unsupported (010) nanosheet comprising 6 cationic layers of orthorhombic Pca21-ZrO$_2$, polar axis c, 2×1 cell, bare, doped with 1 Al for Zr and 1 interstitial H per 54 Å² cell, dopants in the middle layers | one-shot HSE06 on r²SCAN+rVV10 orbitals and geometries (remark: not checked against measurements) | solution energy E$_{sol}$ of Al from corundum and H$_2$O, with release of monoclinic ZrO$_2$: 0.567 eV per Al
unsupported (111) nanosheet comprising 6 cationic layers of orthorhombic Pca21-HfO$_2$, polar axis c, with 1 × (OH⁻ added on the positive face and H⁺ added on the negative face), doped with 2 Al for Hf and 1 O vacancy per 45 Å² cell, dopants in the outermost cation layer at the polarization's negative face | r²SCAN+rVV10 (remark: not checked against measurements; includes a lasting rearrangement of the host) | energy of solution with corundum consumed and monoclinic HfO$_2$ released: 0.665 eV per Al